Computed values

formula	case	functional	remark	contrib. of named motion to band [%]
α-cristobalite SiO2(101) with 4.9 single silanols per nm²	band of the bend of OH bonded to Hf and Si (one mode per cell) at the reacting site after the step O-HfCl3* + glycol → O-HfCl2(OCH2CH2OH)* + HCl (earlier: HfCl4 binds at O-H and loses Cl as HCl), 1.6 nm² cell	r²SCAN+rVV10	the product may have lower forms	74